{"compound": "Al substituting for Ru at the RuAl(110)/Si-terminated 3C-SiC(111) coincidence interface", "system": "one antisite atom per 1.64 nm², matched at 13:20 surface cells, rotated by 16.1°, SiC strained by 0.8% and -1.3%", "method": "DFT-PBEsol", "remark": "the same calculation in r2SCAN missed its lab check; an idealized interface, with no sites tried inside the SiC", "change in work of separation per antisite atom from the Rice–Wang model, antisite on the RuAl fracture surface, negative for embrittlement [eV]": -0.76}
{"compound": "tungsten substituted for silicon at the (112)[1-10] symmetrical tilt grain boundary in C11b-structured WSi2", "system": "one antisite atom per 0.82 nm²", "method": "RPBE", "remark": "not checked against measurements", "Rice-Wang Δ(2γ_int) per antisite atom, negative if embrittling, with the antisite atom at its most stable site on either fracture surface [eV]": 0.22}